Computed values

2H-MoS2 (space group P63/mmc), interstitial H, 2H polytype, at the measured lattice, charge -1, Cs symmetry by PBEsol => bond length H-S (at the defect) 1.494 Å
B4 C1 (space group Cm), sulfur on the carbon site, at the 2a Wyckoff position, CN = 6 (B), d_avg = 1.74 Å, Δμ_i = 0 for all exchanged species, referenced to the pure elements by HSE06 (remark: not checked against measurements) => formation energy with Fermi level in mid gap 4.04 eV, most stable charge with Fermi level in mid gap 0.00 e, formation energy with Fermi level at valence band top (charge +2) 0.47 eV, formation energy with Fermi level at valence band top (charge 0) 4.04 eV, formation energy with Fermi level at valence band top (charge -1) 7.06 eV, formation energy with Fermi level at valence band top (charge -2) 10.26 eV
gas-phase conversion of Zn(C2H5)2 to Zn(C2H5)I via protonolysis by HI with release of C2H6 by transition-state theory with Eckart tunneling on PBE0-D3(BJ)//ωB97X-D3(BJ) (remark: the same calculation in ωB97M-V missed its lab check on rates) => log10 of the rate constant in cm³ molecule⁻¹ s⁻¹ (100 °C, high-pressure limit) -13.9, log10 of the rate constant in cm³ molecule⁻¹ s⁻¹ (200 °C, high-pressure limit) -13.8, log10 of the rate constant in cm³ molecule⁻¹ s⁻¹ (300 °C, high-pressure limit) -13.7, log10 of the rate constant in cm³ molecule⁻¹ s⁻¹ (400 °C, high-pressure limit) -13.6
clean α-Al2O3(0001) slab, C atom (in C4H10AlO; bonded to H, O and 2 C) of reacted AlMe2(OiPr) (split into C4H10AlO (on Al and O) and CH3 (on Al)), θ = 0.73 nm⁻² by r2SCAN+rVV10 (remark: other products may be lower) => bond length C-H 1.10 Å, bond length C-O 1.45 Å, bond length C-C 1.52 Å, height above the adsorbate-free surface's top heavy atom 3.1 Å
CH2CCH* dissociation to CHCCH* + H* at the (321) surface of molybdenum by r2SCAN+rVV10//rev-vdW-DF2 (remark: not checked against measurements) => reaction energy (each species adsorbed separately) -0.52 eV
gas-phase dissociative electron attachment e⁻ + Sb(iPr)Cl2 → SbCl2 + iPr⁻ by PBE0-D3(BJ)//ωB97X-D3(BJ) (remark: not checked against measurements) => thermochemical threshold energy at 0 K 2.61 eV
bare Cu(111) surface, RuO4 adsorbed on a full inhibitor layer of 3-hexyne (bound by hexyne → C6H9* + ½ H2; 2.7 per nm²), less one molecule per cell,, in-plane cell area 1.48 nm² by rev-vdW-DF2//r2SCAN+rVV10 (remark: not checked against measurements) => molecular adsorption energy (negative if bound) -2.44 eV
polar Pca2₁ phase of ZrO2 with 6.25 cat.% Si, uniform switching through the tetragonal structure, (001) film, ε_biax = -2%, one quasirandom Zr30Si2O64 cell by r2SCAN+rVV10 (remark: not checked against measurements; the path passes a structure below both polar states) => switching barrier 28.3 meV per formula unit
wurtzite AlN (space group P63mc), aluminum-on-nitrogen antisite, charge 0, spin 1, about C3v symmetry, nucleus: Al with 4 Al at 2.29 to 2.33 Å, part of the defect and with the most spin by HSE06 => quadrupole coupling eQVzz/h of ²⁷Al -26.9 MHz, field-gradient asymmetry η 0.00, net spin on the atom (in its Voronoi cell) 0.762 electrons, net s spin on the atom (in its PAW sphere) 0.005 electrons, net p spin on the atom (in its PAW sphere) 0.324 electrons, net d spin on the atom (in its PAW sphere) 0.015 electrons
rearranged form of bare monoclinic HfO2(001), recoil ejection of O from the surface, kick 25° from the outward normal at a random open azimuth to the O atom, which has 2 O-Hf bonds to the surface and is outermost, 1.06 nm² cell at 0 K by r2SCAN molecular dynamics (remark: not checked against measurements) => threshold recoil energy 10.5 eV, ratio of the threshold recoil energy to the frozen-atom removal energy 1.09
bare Ru(0001) surface, reaction Ru(tmm)(CO)3 → C7H5O3Ru* + H* (by C-H scission; Ru(tmm)(CO)3 = tricarbonyl(trimethylenemethane)ruthenium) at a full inhibitor layer of (dimethylamino)trimethylsilane (bound by SiMe3(NMe2) → SiC5H14N* + ½ H2; 1.9 per nm²), in-plane cell area 1.57 nm² by r2SCAN+rVV10 (remark: not checked against measurements; the inhibitors move aside, over an unknown barrier; the top may be a constrained point on the way into the layer) => transition-state energy (relative to the separated reactants) 0.78 eV, shift of the transition-state energy by the inhibitor (inhibited less uninhibited surface, each at its best site) 4.41 eV
cleavage of hydrogen from surface-bound Ta(C2H5)(CH3)3Cl, with Ta(C2H4)(CH3)3Cl and H both staying adsorbed, on Al3Ta(110) terminated by aluminum by harmonic transition-state theory on rev-vdW-DF2 (remark: this method missed its lab check on barriers; the barrier may be far too high, as the path may not begin at the reactant's lowest pose; further bonds break past the saddle) => log10 of the forward rate constant in s⁻¹ (200 °C) 4.6, log10 of the forward rate constant in s⁻¹ (300 °C) 6.0, log10 of the forward rate constant in s⁻¹ (400 °C) 7.0, log10 of the backward rate constant in s⁻¹ (300 °C, per site at unit coverages) 8.6
alpha-AlF3, ruthenium on the aluminum site by r2SCAN with HSE06 band edges (remark: a further charge may be stable) => highest stable charge 2 e, lowest stable charge -1 e
CHOH* → CH* + OH* on Si-terminated Mo3Si(110) by optB88-vdW//rev-vdW-DF2 (remark: the same calculation in rev-vdW-DF2 missed its lab check) => activation barrier from the adsorbed reactant 0.38 eV
single Nb adatom on a pseudomorphic Nb overlayer one atomic layer thick on W(110) by r2SCAN+rVV10 (remark: the added element's arrangement is assumed) => distance to the nearest Nb atom (at its lowest site) 2.61 Å, height above the clean surface's outermost atom (at its lowest site) 2.03 Å, Bader charge (at its lowest site) -0.10 e, magnitude of its Hirshfeld spin moment (at its lowest site) 1.69 μB
interstitial H near the interface of amorphous HfO2 on amorphous InGa3Zn2O8, 0.6 Å into the amorphous InGa3Zn2O8 from interface 2, bonded to 1 O at charge +1, bonded to 1 Ga + 1 Hf at charge -1 by r2SCAN (remark: one site in one model; one charge is only metastable; the same calculation in HSE06 missed its lab check) => transition level above valence band of amorphous InGa3Zn2O8 (+1/0) 4.30 eV
gas-phase reaction Cu(hfac)(cod) → Cu(hfac) + cod, cod: 1,5-cyclooctadiene, hfac: hexafluoroacetylacetonate by a collision-limit estimate on PBE0-D3(BJ) with Lindemann falloff (remark: not checked against measurements) => log10 of an upper bound on the rate constant in s⁻¹ (300 °C, in 100 Pa of N2) 2.9
Be-substituted rocksalt MgO (1 Be_Mg per 16-f.u. cell), (001) film clamped to the lattice of TiN, space group Cm, pseudocubic axes a ≤ b by LDA (remark: the same calculation in r2SCAN+rVV10 missed its lab check; r2SCAN+rVV10 missed a lab check of how strain shifts anatase's soft mode) => soft-mode frequency along a 385 cm-1, soft-mode frequency along b 385 cm-1, soft-mode frequency along c 407 cm-1, soft-mode share of the ionic permittivity along a 0.15, soft-mode share of the ionic permittivity along b 0.15, soft-mode share of the ionic permittivity along c 0.11
F adsorbed on free-standing monolayer 1T-ZrS2 by HSE06 (remark: a carrier spreads over the cell; such sites, shapes and spins missed their lab check) => net spin moment (charge 0) 1 μB, distance from the F atom to its nearest neighbour, Zr (charge 0) 1.91 Å, height of the F atom above the sheet's outer atomic plane (charge 0) 1.26 Å, Bader charge of the F atom (charge 0) -0.69 e
gaseous Ru(C2H4)(CO)2, name: dicarbonyl(ethylene)ruthenium by ωB97M-V//ωB97X-D3(BJ) (remark: not checked against measurements; unsure, as CCSD(T) disagrees) => adiabatic ionization energy 6.95 eV
gas-phase protolysis Pt(MeCp)(CH3)3 + HI → Pt(CH3)3I + MeCpH, MeCpH: 1-methylcyclopentadiene by PBE0-D3(BJ)//ωB97X-D3(BJ) (remark: the same calculation in ωB97M-V missed its lab check on transition metals' reaction enthalpies) => reaction enthalpy at 298 K 7.5 kJ/mol
Al2O3 film on a cation-terminated (001) In0.5Ga0.5As substrate, Al atom (bonded to 6 O at 1.84 to 2.25 Å; 3.1 Å into the amorphous Al2O3 from the interface) in a stack by HSE06 (remark: one small model of the interface; the alloy is an ordered stand-in) => intrinsic-atomic-orbital (IAO) charge of Al (ground state) 1.27 e
the reaction Ti(N(CH3)2)4(g) + 3/2 [Al(N(CH3)2)3]2(g) → Al3Ti(s) + 13 CH3NCH2(g) + 13/2 H2(g) by optB88-vdW//rev-vdW-DF2 (remark: this method missed its lab check, putting depositions too far uphill) => electronic reaction energy 21.73 eV, reaction free energy with each gas at 1 bar (200 °C) 7.04 eV, reaction free energy with each gas at 1 bar (300 °C) 4.48 eV, reaction free energy with each gas at 1 bar (400 °C) 1.90 eV
exchange reaction ZrCl4(g) + AlI3(g) → ZrCl3I(g) + AlClI2(g) by collision-limit rate theory on r2SCAN-D4//ωB97X-D3(BJ) (remark: not checked against measurements; no saddle was found, and the real rate may be far lower) => log10 of an upper bound on the rate constant in cm³ molecule⁻¹ s⁻¹ (100 °C, high-pressure limit) -9.8, log10 of an upper bound on the rate constant in cm³ molecule⁻¹ s⁻¹ (200 °C, high-pressure limit) -9.8, log10 of an upper bound on the rate constant in cm³ molecule⁻¹ s⁻¹ (300 °C, high-pressure limit) -9.7, log10 of an upper bound on the rate constant in cm³ molecule⁻¹ s⁻¹ (400 °C, high-pressure limit) -9.7